Task: estimate the r²SCAN+rVV10 result for a single Ru adatom on Cu(100) with Ga in a quarter of its top layer (remark: the added element's arrangement is assumed).
Answer: adatom–surface-atom exchange energy -1.066 eV